DFT results

## Ge(110), with one H on each top Ge atom, etch step (*Ge)(*GeH)2GeF + F2(g) → (*GeH)2GeF2 + *GeF (F2 breaking the Ge-Ge back bond), 1.36 nm² cell
rev-vdW-DF2//r2SCAN+rVV10 results
remark: not checked against measurements
product energy relative to the separated reactants: -5.91 eV

## (001) face of tetragonal SrTiO$_{3}$, SrO-terminated and hydroxylated, with 3.3 OH bridging pairs of Sr and 3.3 lattice OH per nm², etch step *Sr + *OH + HF(g) + HF(g) → *Sr-F + HF(g) + H2O(g) (HF turning OH into H2O, with a second HF as the proton's relay, with its F going to Sr), 1.21 nm² cell
r2SCAN+rVV10 results
remark: not checked against measurements; other bonds change too; the surface is metastable, as it has a lower form
ΔE$_{rxn}$ (separated reactants → separated products): -0.06 eV
energy of the adsorbed product state with respect to the separated reactants: -3.03 eV

## the reaction MoOBr* → MoO* + Br* on Mo/Si-terminated tetragonal MoSi2(110)
rev-vdW-DF2 results
remark: this method puts whole depositions too far uphill
reaction energy E$_{rxn}$, non-interacting separate adsorbates: 1.22 eV

## reaction H2* → 2 H* on Al-terminated θ-CuAl2(001) precovered with 21.9 H per nm², 1.46 nm² cell
r2SCAN+rVV10//rev-vdW-DF2 results
remark: not checked against measurements; a stray imaginary mode, so a lower structure may lie near; the surface itself rearranges
reaction energy E$_{rxn}$, non-interacting separate adsorbates: 0.28 eV

## reaction Ir(EtCp)(chd)* + O* → Ir(chd)* + cyclo[C(CH2CH3)(O)CHCHCHCH]* on Ir(100), chd: 1,3-cyclohexadiene
optB88-vdW//rev-vdW-DF2 results
remark: this method puts whole depositions too far uphill; an adsorbed state has a lower form, perhaps behind a barrier
reaction energy E$_{rxn}$, non-interacting separate adsorbates: -3.34 eV

## elementary step Al(N(CH3)2)Cl2* ⟶ AlCl2* + N(CH3)2* on Al/Ru-terminated RuAl(110)
optB88-vdW//rev-vdW-DF2 results
remark: this method puts whole depositions too far uphill
reaction energy E$_{rxn}$, non-interacting separate adsorbates: 0.58 eV

## elementary step CH$_{3}$CHCHC(CH$_{3}$)O* → CH$_{3}$CCHC(CH$_{3}$)O* + H* at the Co/Si-terminated (110) surface of CoSi$_{2}$
optB88-vdW//rev-vdW-DF2 results
remark: not checked against measurements
reaction energy E$_{rxn}$, non-interacting separate adsorbates: 0.22 eV

## amorphous AlN, reaction Al-N + CH3OH → Al-OCH3 + H-N of one molecule with one Al-N bond, at one 1.9 Å bond picked for a low transition state, with the attacked Al bonded to 4 N, and the leaving N to 5 Al at angles of 85°, 96°, 104° and 133° to the bond
r2SCAN on r2SCAN+rVV10 geometries results
remark: the same calculation in r2SCAN+rVV10 missed its lab check on reaction energies; a learned potential made the glass; other bonds change too; the search is unsure in glasses with a metal; the attacked bond doesn't fully break
reaction energy relative to the gas-phase molecule and the pristine glass (negative = exothermic): 3.16 eV

## amorphous-phase Si$_{2}$N$_{2}$O, reaction Si-O + CH3OH → Si-OCH3 + H-O of one molecule with one Si-O bond, at one 1.63 Å bond picked for a low transition state, with the attacked Si bonded to 3 O and 1 N, and the leaving O to 2 Si at an angle of 122° to the bond
PBE0-D3(BJ) on r2SCAN+rVV10 geometries results
remark: the same calculation in r2SCAN+rVV10 missed its lab check on reaction energies; a learned potential made the glass; the attacked bond doesn't fully break
reaction energy relative to the gas-phase molecule and the pristine glass (negative = exothermic): -0.54 eV

## Si(100)-(2×1), with one H on each dimer atom, etch step (*Si)2(*SiH)SnH + H(g) → (*Si)(*SiH)SnH2 + *Si• (H• breaking the Sn-Si back bond, from the Sn side; Sn in place of the reacting Si atom), 1.18 nm² cell
HSE06-D3(BJ)//r2SCAN+rVV10 with a ωB97M-V cluster correction results
remark: not checked against measurements
product energy relative to the separated reactants: -0.72 eV

## amorphous-phase InGaZnO$_{4}$, reaction Ga-O + CH3OH → Ga-OCH3 + H-O of one molecule with one Ga-O bond, at one 1.85 Å bond picked as typical, with the attacked Ga bonded to 4 O, and the leaving O to 1 Ga, 1 Zn and 1 In at angles of 112° and 119° to the bond
r2SCAN on r2SCAN+rVV10 geometries results
remark: the same calculation in r2SCAN+rVV10 missed its lab check on reaction energies; a learned potential made the glass; other bonds change too; the search is unsure in glasses with a metal; the molecule falls apart with no barrier; the attacked bond doesn't fully break
reaction energy relative to the gas-phase molecule and the pristine glass (negative = exothermic): 2.43 eV

## F-covered Co(0001) (1.2 F atoms per nm² on the terrace), etch step *CoF + *F → CoF2(g) (the Co is an adatom, and takes F from the terrace), 0.84 nm² cell
RPBE//r2SCAN+rVV10 results
remark: not checked against measurements; its electronic state is in doubt; the initial surface has a lower form; the open-shell product is less sure
energy of reaction with the products at infinite separation: 1.72 eV

## fivefold-coordinated site on the α-AlF$_{3}$ (01$\bar{1}$2) surface, ligand transfer F* + Al(C2H5)3 → C2H5* + AlF(C2H5)2, which hands C2H5 to a top Al atom (originally bonded to 5 F), 1.92 nm² cell
rev-vdW-DF2//r2SCAN+rVV10 results
remark: not checked against measurements; the product has a lower form
ΔE$_{rxn}$ (separated reactants → separated products): 0.94 eV
desorption energy of the gaseous reaction product: 2.05 eV

## hydroxylated HfO$_{2}$(001) of the monoclinic phase, with 7.6 bridging OH groups per nm², reaction O-H* + O-TiCl3* → (O)2TiCl2* + HCl (later ligand exchange; following O-H* + TiCl4 → O-TiCl3* + HCl; the grafted Ti is bonded to two O and one OH of the surface), 1.06 nm² cell
r2SCAN+rVV10 results
remark: not checked against measurements
energy of the separated products relative to the initial state: 2.18 eV
reaction energy to the separated products, at the best site found: 0.92 eV

## H-saturated 4H-SiC(000$\bar{1}$), where each top C atom holds one H, etch step (*Si)3CH + O(g) → (*Si)3C• + OH(g) (O• taking H), 0.98 nm² cell
RPBE//r2SCAN+rVV10 results
remark: not checked against measurements; its electronic state is in doubt; on the hexagonally stacked one of this polytype's two terraces
energy of the adsorbed product state with respect to the separated reactants: -0.69 eV
desorption energy of the gaseous reaction product: 0.32 eV

## hydrogen transfer from adsorbed SiH$_{4}$ to the Si-terminated HfSi(210) surface (b < c < a setting) to form adsorbed SiH$_{3}$
r2SCAN+rVV10//rev-vdW-DF2 results
remark: not checked against measurements
reaction energy E$_{rxn}$, non-interacting separate adsorbates: -0.05 eV